DFT results

| compound | system | theory | Bader charge q of the aluminum atom [e] | total Bader charge on the ligands [e] | Δz of the Al atom (positive outward) [Å] | shortest aluminum–surface bond length [Å] | number of surface atoms still bonded to the Al atom |
|---|---|---|---|---|---|---|---|
| (0001) surface of fluorinated α-Al2O3, 15.3 F atoms/nm² | top Al atom (originally bonded to 3 O and 3 F) carrying 1 Me2amd (the surface has 1 F fewer; Me2amd = N,N'-dimethylacetamidinate), 1.37 nm^2 surface supercell | r2SCAN+rVV10 | 2.60 | -0.76 | 1.86 | 1.71 | 3 |